{"formula": "WSTe", "sg": "No. 160", "xc": "DFT (LDA)", "hole mass (harmonic mean over directions) [m_e]": 0.828}